DFT results

| Compound | System | Functional | Remark | Reaction energy at the most stable site found, to the separated products [eV] |
|---|---|---|---|---|
| NH2/H-terminated AlN(10-10) (one NH2 per surface Al, one H per surface N) | reaction N-H* + N-Al(NH2)2* → (N)2Al(NH2)* + NH3 (condensation; following N-H* + AlMe3 → N-AlMe2* + CH4 and then N-AlMe2* + NH3 → N-AlMe(NH2)* + CH4 and then N-AlMe(NH2)* + NH3 → N-Al(NH2)2* + CH4; the grafted Al is bonded to one N and one NH2 of the surface), 0.93 nm² cell | HSE06-D3(BJ)//r2SCAN+rVV10 | not checked against measurements | 1.63 |